Computed values

HSE06 predicts that a Ga-for-Hg substitution (Ga_Hg) (5-fold site) in HgTeO3 in P-1 (1 out of 8) has a theoretical largest spacing between adjacent energy levels near the Fermi level of 1.734 eV, a theoretical HOMO-LUMO gap of 0.869 eV, a total magnetization of the cell of 1 μ_B and a largest single-site spin moment (m_max) of 0.160 μ_B.
HSE06 predicts that NaBaHfNbO6 in F-43m has a theoretical largest spacing between adjacent energy levels near the Fermi level of 3.830 eV and a theoretical HOMO-LUMO gap of 3.830 eV.